{"compound": "In3GaP4", "space_group": "R3m", "system": "Si substituting for P (site 4 of 8), 1 in 24", "method": "HSE06", "substitution energy [eV]": 2.18}
{"compound": "monoclinic HfSnPt₂S₈", "space_group": "Cm, #8", "system": "Bi substitutional on Sn (BiSn), 1 in 4", "method": "DD-r²SCANH", "remark": "doubtful", "calculated widest gap near the Fermi level [eV]": 0.756, "calculated gap between filled and empty levels [eV]": 0.756}